{"formula": "encounter complex in the gas-phase protolytic reaction of YCl3 with HI yielding YCl2I and HCl", "case": "singlet state", "xc": "ωB97X-D3(BJ)", "S − ΣS(free reactants) at 298 K, 1 bar [J/(mol K)]": -109.5, "Hirshfeld partial charge summed over the first reactant's atoms [e]": -0.33}
{"formula": "reactant complex of the gas-phase oxygen transfer IrCp + N2O → IrOCp + N2", "case": "S = 1", "xc": "ωB97X-D3(BJ)", "S − ΣS(free reactants) at 298 K, 1 bar [J/(mol K)]": -148.3, "Ir–N bond length for the shorter additional bond between the two reactants [Å]": 1.84, "Mayer BO (Ir-N, shorter additional reactant–reactant bond)": 1.29, "Ir–N bond length for the longer additional bond between the two reactants [Å]": 3.02, "Ir-N Mayer bond index for the longer of the additional bonds between the reactant fragments": 0.14, "Hirshfeld partial charge summed over the first reactant's atoms [e]": 0.21}
{"formula": "entrance-channel complex of the gas-phase NbH2Cl3 + BH3 → NbH3Cl2 + BH2Cl exchange reaction", "case": "singlet state", "xc": "ωB97X-D3(BJ)", "S − ΣS(free reactants) at 298 K, 1 bar [J/(mol K)]": -171.4, "Nb–B distance for the extra bond between the two reactants [Å]": 2.20, "Nb-B MBO (additional reactant–reactant bond)": 0.70, "Nb–H distance for the extra bond between the two reactants [Å]": 2.10, "Nb-H MBO (additional reactant–reactant bond)": 0.23, "H–B distance for the extra bond between the two reactants [Å]": 1.27}
{"formula": "the product complex of the gas-phase ligand exchange MoO2(C2H5)Br + Zn(C2H5)2 → MoO2(C2H5)2 + Zn(C2H5)Br", "case": "singlet", "xc": "ωB97X-D3(BJ) (ωB97X-V for some structures)", "S − ΣS(free reactants) at 298 K, 1 bar [J/(mol K)]": -197.2}
{"formula": "intermediate local minimum on the potential energy surface of the gas-phase protolysis PtF6 + HCl → PtClF5 + HF", "case": "triplet, whose only reacting bonds are the old Pt-F and the new H-F", "xc": "ωB97X-D3(BJ)", "S − ΣS(free reactants) at 298 K, 1 bar [J/(mol K)]": -99.1, "F–Cl distance for the extra bond between the two reactants [Å]": 2.46, "F-Cl MBO (additional reactant–reactant bond)": 0.14, "Hirshfeld partial charge summed over the first reactant's atoms [e]": -0.26, "total spin population on the atoms of the first reactant": 1.10}
{"formula": "product complex for the gas-phase ligand-exchange reaction MoO2(CH3)Br + Al(CH3)3 → MoO2(CH3)2 + Al(CH3)2Br", "case": "singlet state", "xc": "ωB97X-D3(BJ)", "S − ΣS(free reactants) at 298 K, 1 bar [J/(mol K)]": -193.3, "O–Al distance for the extra bond between the two reactants [Å]": 1.86, "O-Al MBO (additional reactant–reactant bond)": 0.64, "Hirshfeld partial charge summed over the first reactant's atoms [e]": 0.02}
{"formula": "reactant complex of the gas-phase abstraction Rh(C2H4)2(acac) + F → Rh(CH3C(O)CHC(CH2)O)(C2H4)2 + HF", "case": "doublet; acac: acetylacetonate", "xc": "ωB97X-D3(BJ)", "S − ΣS(free reactants) at 298 K, 1 bar [J/(mol K)]": -120.1, "Rh–F distance for the extra bond between the two reactants [Å]": 2.07, "Rh-F MBO (additional reactant–reactant bond)": 0.70, "Hirshfeld partial charge summed over the first reactant's atoms [e]": 0.42, "total spin population on the atoms of the first reactant": 0.82}
{"formula": "reactant complex for gas-phase oxidative addition of CH3OH to Rh(CH2CHCH2)(CO) to give RhH(CH2CHCH2)(CH3O)(CO)", "case": "singlet state", "xc": "ωB97X-D3(BJ)", "S − ΣS(free reactants) at 298 K, 1 bar [J/(mol K)]": -157.0, "Hirshfeld partial charge summed over the first reactant's atoms [e]": -0.17}
{"formula": "encounter complex in the gas-phase protolytic reaction of In(CH3O)2F with CH3OH yielding In(CH3O)3 and HF", "case": "singlet state", "xc": "ωB97X-D3(BJ)", "S − ΣS(free reactants) at 298 K, 1 bar [J/(mol K)]": -146.1, "Hirshfeld partial charge summed over the first reactant's atoms [e]": -0.21}
{"formula": "encounter complex in the gas-phase protolytic reaction of HfI4 with PH3 yielding Hf(PH2)I3 and HI", "case": "singlet state", "xc": "ωB97X-D3(BJ)", "S − ΣS(free reactants) at 298 K, 1 bar [J/(mol K)]": -142.9, "Hirshfeld partial charge summed over the first reactant's atoms [e]": -0.18}
{"formula": "intermediate of the gas-phase protolysis TiCpCl3 + N2H4 → Ti(NH2NH)CpCl2 + HCl", "case": "singlet spin state, no reacting bonds other than H–N (old) and Ti–N (new)", "xc": "ωB97X-D3(BJ)", "S − ΣS(free reactants) at 298 K, 1 bar [J/(mol K)]": -197.8, "Cl–H distance for the extra bond between the two reactants [Å]": 2.03, "Cl-H MBO (additional reactant–reactant bond)": 0.25, "Hirshfeld partial charge summed over the first reactant's atoms [e]": -0.38}
{"formula": "encounter complex in the gas-phase protolytic reaction of NiCl2 with PH3 yielding Ni(PH2)Cl and HCl", "case": "S = 1", "xc": "ωB97X-D3(BJ)", "S − ΣS(free reactants) at 298 K, 1 bar [J/(mol K)]": -115.2, "Hirshfeld partial charge summed over the first reactant's atoms [e]": -0.31, "total spin population on the atoms of the first reactant": 1.89}
{"formula": "encounter complex in the gas-phase protolytic reaction of RuCl2(CO)3 with CH3OH yielding Ru(CH3O)Cl(CO)3 and HCl", "case": "singlet state", "xc": "ωB97X-D3(BJ)", "S − ΣS(free reactants) at 298 K, 1 bar [J/(mol K)]": -168.9, "Hirshfeld partial charge summed over the first reactant's atoms [e]": -0.16}
{"formula": "pre-reactive complex of the abstraction SnCl2 + GeH3 → SnCl + GeH3Cl in the gas phase", "case": "doublet spin state", "xc": "ωB97X-D3(BJ)", "S − ΣS(free reactants) at 298 K, 1 bar [J/(mol K)]": -140.2, "Sn–Ge distance for the extra bond between the two reactants [Å]": 2.62, "Sn-Ge MBO (additional reactant–reactant bond)": 0.85, "Hirshfeld partial charge summed over the first reactant's atoms [e]": -0.09, "total spin population on the atoms of the first reactant": 0.75}
{"formula": "entrance-channel complex of the gas-phase RuCl4 + SiH(CH3)3 → RuHCl3 + SiCl(CH3)3 exchange reaction", "case": "singlet state", "xc": "ωB97X-D3(BJ)", "remark": "a ground state's spin is unsure", "S − ΣS(free reactants) at 298 K, 1 bar [J/(mol K)]": -152.3}
{"formula": "product complex for the gas-phase ligand-exchange reaction WBr5 + GeH4 → WHBr4 + GeH3Br", "case": "doublet spin state", "xc": "ωB97X-D3(BJ)", "S − ΣS(free reactants) at 298 K, 1 bar [J/(mol K)]": -141.4, "Hirshfeld partial charge summed over the first reactant's atoms [e]": -0.16, "total spin population on the atoms of the first reactant": 1.01}
{"formula": "the reactant complex of the gas-phase protolysis BBr3 + (CH3)2NNH2 → BBr2NHN(CH3)2 + HBr", "case": "singlet", "xc": "ωB97X-D3(BJ)", "S − ΣS(free reactants) at 298 K, 1 bar [J/(mol K)]": -191.5, "Hirshfeld partial charge summed over the first reactant's atoms [e]": -0.37}
{"formula": "the reactant complex of the gas-phase abstraction CrO2Cl2 + CH3 → CrO2Cl + CH3Cl", "case": "doublet", "xc": "ωB97X-D3(BJ)", "S − ΣS(free reactants) at 298 K, 1 bar [J/(mol K)]": -67.8, "Hirshfeld partial charge summed over the first reactant's atoms [e]": -0.01, "total spin population on the atoms of the first reactant": 0.03}
{"formula": "reactant complex of the gas-phase protolysis MoHCp2(OH) + H2O → MoCp2(OH)2 + H2", "case": "singlet state", "xc": "ωB97X-D3(BJ)", "S − ΣS(free reactants) at 298 K, 1 bar [J/(mol K)]": -125.0, "Hirshfeld partial charge summed over the first reactant's atoms [e]": 0.11}
{"formula": "the reactant complex of the gas-phase silylation MoF5 + SiHCl3 → Mo(SiCl3)F4 + HF", "case": "doublet", "xc": "ωB97X-D3(BJ)", "S − ΣS(free reactants) at 298 K, 1 bar [J/(mol K)]": -161.3, "Mo–Cl distance for the extra bond between the two reactants [Å]": 2.69, "Mo-Cl MBO (additional reactant–reactant bond)": 0.40, "Hirshfeld partial charge summed over the first reactant's atoms [e]": -0.18, "total spin population on the atoms of the first reactant": 0.99}
{"formula": "reactant complex of the gas-phase abstraction Si(CH3)3(N(CH3)2) + O → Si(CH3)3(N(CH2)(CH3)) + OH", "case": "S = 1", "xc": "ωB97X-D3(BJ)", "S − ΣS(free reactants) at 298 K, 1 bar [J/(mol K)]": -115.6, "N–O distance for the extra bond between the two reactants [Å]": 2.21, "N-O MBO (additional reactant–reactant bond)": 0.29, "Hirshfeld partial charge summed over the first reactant's atoms [e]": 0.15, "total spin population on the atoms of the first reactant": 0.32}
{"formula": "intermediate of the gas-phase reaction Ru(cyclo[CHCHCHCHN])(EtCp) + Si(CH3)(OSiH3)3 → Ru(cyclo[CHCHCHCHN])(CH3) + Si(OSiH3)3(cyclo[C(CH2CH3)CHCHCHCH])", "case": "singlet, whose only reacting bonds are the old Ru-C and the new Ru-C; second reactant: a molecular model of a methyl; surface modeled: a low-k organosilicate", "xc": "ωB97X-D3(BJ)", "S − ΣS(free reactants) at 298 K, 1 bar [J/(mol K)]": -220.6, "Ru–Si distance for the extra bond between the two reactants [Å]": 2.32, "Ru-Si MBO (additional reactant–reactant bond)": 0.78, "C–Si distance for the extra bond between the two reactants [Å]": 2.68, "C-Si MBO (additional reactant–reactant bond)": 0.20, "Hirshfeld partial charge summed over the first reactant's atoms [e]": 0.34}
{"formula": "an intermediate of the gas-phase silylation Ni(CH2CHCH2)Cp + Si2Cl6 → Ni(SiCl3)Cp + SiCl3CH2CHCH2", "case": "singlet, whose only reacting bonds are the old Ni-C and the new Ni-Si", "xc": "ωB97X-D3(BJ)", "S − ΣS(free reactants) at 298 K, 1 bar [J/(mol K)]": -190.0, "Ni–Si distance for the extra bond between the two reactants [Å]": 2.20, "Ni-Si MBO (additional reactant–reactant bond)": 0.80, "Hirshfeld partial charge summed over the first reactant's atoms [e]": 0.14}
{"formula": "entrance-channel complex of the protolysis WBr5(g) + (CH3)2NNH2(g) → W(CH3N(CH3)NH)Br4(g) + HBr(g)", "case": "doublet spin state", "xc": "ωB97X-D3(BJ)", "S − ΣS(free reactants) at 298 K, 1 bar [J/(mol K)]": -200.7, "Hirshfeld partial charge summed over the first reactant's atoms [e]": -0.52, "total spin population on the atoms of the first reactant": 0.97}